Computed values

## Ag<sub>8</sub>SbAsP (space group C2)
HSEsol+SOC results
remark: doubtful: it includes the strain energy of another functional's geometry
mixing enthalpy with respect to C2/m Ag<sub>8</sub>SbP<sub>2</sub> and C2/m Ag<sub>8</sub>SbAs<sub>2</sub>: 2.760 meV per atom